| compound | space group | system | functional | remark | largest lasting moment of a d shell in the paramagnet [μB] | largest instantaneous moment of a d shell [μB] |
|---|---|---|---|---|---|---|
| YNbO4 | P2/c | neutral Nb-on-Y antisite, 24-atom cell | PBEsol+DMFT | - | 0.892 | 1.511 |
| Ti3Pt2PdZn2Al | Amm2 | - | PBEsol+DMFT | - | 0.278 | 1.672 |
| hexagonal VNbNa2S4 | #187 | hafnium dopant on a vanadium site, 1 out of 4 | PBEsol+DMFT | doubtful: differences from other cells or methods may come from unequal k-meshes, smearings or other settings | 0.691 | 1.979 |
| cubic ZnAgPd2 | #225 | cobalt dopant on a palladium site, 1 out of 16 | PBEsol+DMFT | - | 1.352 | 1.696 |